Calculated properties

At the hybrid DFT (HSE06) level, the complex formed by a vacancy on the aluminum sublattice and a sulfur-on-nitrogen substitution (V_Al–S_N) in w-aluminum nitride (charge +1, spin 3/2, about Cs symmetry, nucleus: Al with 4 N at 1.88 to 1.89 Å, 1.88 Å from the atom with the most spin, mean of 2 alike, the higher in isotropic coupling's size of 2 such) (remark: the ground state is unsure; the isotropic part lacks core polarization) shows a principal ²⁷Al hyperfine value (smallest in size) of -9.10 MHz, a principal ²⁷Al hyperfine value (middle in size) of -9.98 MHz and a principal ²⁷Al hyperfine value (largest in size) of -10.2 MHz.